Calculated properties

* orthorhombic LuHfTaO6 [P212121, orthorhombic]: HSEsol formation energy -3.50 eV/atom
* orthorhombic NaAuIn3Pb [Pmma, orthorhombic]: r2SCAN formation energy -0.19 eV/atom
* trigonal In6Zr9N13 [P-3m1, trigonal]: PBEsol formation energy -1.22 eV/atom
* monoclinic RhIn31Sb32 [Cm, monoclinic]: r2SCAN+rVV10 formation energy -0.16 eV/atom
* monoclinic HgW7F48 [Pm, monoclinic]: r2SCAN+rVV10 formation energy -2.63 eV/atom
* rhombohedral TaNb2C2 [R-3m, rhombohedral]: r2SCAN formation energy -0.65 eV/atom
* tetragonal YPt4Al [I4/mmm, tetragonal]: r2SCAN formation energy -1.12 eV/atom
* orthorhombic Ti2Pt3AuAl14 [Amm2, orthorhombic]: r2SCAN formation energy -0.67 eV/atom
* triclinic CsRb3Y4Ti6O20 [P1, triclinic]: r2SCAN formation energy -3.28 eV/atom
* cubic Mg4RuRh6P6 [Im-3m, cubic]: PBEsol formation energy -0.83 eV/atom
* trigonal CuNiZrTe2 [P3m1, trigonal]: r2SCAN+rVV10 formation energy -0.48 eV/atom
* hexagonal LiBC [P63/mmc, hexagonal]: r2SCAN+rVV10 formation energy -0.45 eV/atom
* CuNb3F18 [R-3]: r2SCAN+rVV10 formation energy -3.04 eV/atom
* cubic LuWC2 [Fd-3m, cubic]: r2SCAN formation energy -0.37 eV/atom
* monoclinic CuMg22InMo8N32 [Cm, monoclinic]: r2SCANh formation energy -0.91 eV/atom
* tetragonal Y4Pa3As7 [I4/mmm, tetragonal]: r2SCAN formation energy -1.55 eV/atom
* L12-ordered Cu3Ag: r2SCAN+rVV10 formation energy 0.10 eV/atom
* Pb2Hf5N4 [P-6m2]: r2SCAN formation energy -1.36 eV/atom
* Zr4NbMoC2N2 [Pmma]: r2SCAN formation energy -1.19 eV/atom
* rhombohedral GaZrTe3 [R-3, rhombohedral]: r2SCAN+rVV10 formation energy -0.71 eV/atom
* triclinic Cs7Zn12GaSe16 [P1, triclinic]: r2SCAN+rVV10 formation energy -1.02 eV/atom
* monoclinic Ba3Ta2S6 [Pm, monoclinic], ISPIN = 1: r2SCAN+rVV10 formation energy -1.77 eV/atom
* monoclinic SrCdB8O14 [Pm, monoclinic]: r2SCAN formation energy -2.60 eV/atom
* triclinic CuMgTeSe3O10 [P1, triclinic]: r2SCAN+U+rVV10 formation energy -1.20 eV/atom
* cubic CdIr2Se4 [Fd-3m, cubic]: r2SCAN formation energy -0.48 eV/atom
* monoclinic SrY2Al8C8 [P2/m, monoclinic]: r2SCAN formation energy -0.30 eV/atom
* Ti3BO [Pnma]: r2SCAN formation energy -1.56 eV/atom
* orthorhombic SrNi2Al3 [Cmcm, orthorhombic]: r2SCAN formation energy -0.52 eV/atom
* hexagonal CsSc2AsSe2 [P63/mmc, hexagonal]: r2SCAN+rVV10 formation energy -1.77 eV/atom
* GdScAl2O6 [Pmc21]: r2SCAN formation energy -3.54 eV/atom
* YHfNi2 [Amm2]: r2SCAN formation energy -0.37 eV/atom
* Hf3TiGe7TcF32 [P1]: r2SCAN+rVV10 formation energy -2.94 eV/atom